Calculated properties

## tetragonal intermetallic CuAl2(101) slab [I4/mcm, tetragonal], outer planes as cut: Cu/Al/Al/Cu at depths of 0.0/0.3/1.5/1.9 Å, axes: 6.0 × 6.0 × 4.9 Å
optB88-vdW//rev-vdW-DF2 results
remark: not checked against measurements
surface energy σ (at mid-range chemical potentials): 1.57 J/m²

## bare Ru(0001), reaction Ru(tmm)(CO)3 → Ru(tmm)(CO)2* + CO* (Ru(tmm)(CO)3 = tricarbonyl(trimethylenemethane)ruthenium) at a full inhibitor layer of 1,2,4-triazole (bound by triazole → C2H3N3*; 3.8 per nm²), 1.57 nm² cell, gas at 10 Pa
transition-state theory on r2SCAN+rVV10 results
remark: not checked against measurements; an unconfirmed saddle; the inhibitors move aside, over an unknown barrier; the product can fall back, so it assumes a further step that takes 1 s; with estimated vibrations
log10(r_net / s⁻¹) per site at 150 °C, competing reactions neglected: -2.0
log10(r_net / s⁻¹) per site at 250 °C, competing reactions neglected: -2.5
log10(r_net / s⁻¹) per site at 350 °C, competing reactions neglected: -4.2

## AlH2I on Al/Co-terminated CoAl(110)
r2SCAN+rVV10//rev-vdW-DF2 results
remark: the same calculation in rev-vdW-DF2 missed its lab check on binding energies; some starts fell apart, so it may be short-lived; the slab's lower magnetic state isn't used
harmonic Gibbs free energy of adsorption at 10 Pa and 200 °C: -2.90 eV
harmonic Gibbs free energy of adsorption at 10 Pa and 300 °C: -2.66 eV
harmonic Gibbs free energy of adsorption at 10 Pa and 400 °C: -2.41 eV

## InGaZnO4 quenched into the amorphous state at 3 K ps⁻¹, In atom (with a share of the trapped electrons; neighbours O at 2.10, 2.16 and 2.29 Å; nearest metal Ga at 2.80 Å; 1.72 Å from the defect) at an O vacancy holding one H (charge -1; as H on metal; the missing O was bonded to 1 In, 1 Ga and 1 Zn; nearest metals In at 1.7 Å, Ga at 1.8 Å, Zn at 2.1 Å, Zn at 2.8 Å and Ga at 3.1 Å)
LAK ΔSCF on r2SCAN geometries results
remark: not checked against measurements; a learned potential made the glass; metals trap two of the electrons, and in HSE06 such forms are almost never as stable as charge +1; without the cell's charged background, about 0.2 eV higher per unit of positive charge
In 3d chemical shift in binding energy, referenced to the average of all In sites in the defect-free film: -0.07 eV